{"compound": "hydroxylated m-HfO2(-111) surface with terminal OH, bridging OH and H2O coverages of 2.3, 2.3 and 2.3 nm⁻²", "system": "surface Hf atom (bonded to 6 O, and to N of the adsorbate; 1.9 Å below the adsorbate-free surface's top heavy atom) beside the adsorbed product of the step O-H* + Sn(NMe2)4 → O-Sn(NMe2)3* + HNMe2, adsorbate coverage of 0.76 per nm²", "method": "HSE06 ΔSCF on r2SCAN+rVV10 geometries", "remark": "its lab check passed, but had no case like this; the product may have lower forms; less sure for a transition metal in a compound", "ΔBE(Hf 4f7/2) vs. the substrate peak [eV]": 0.12}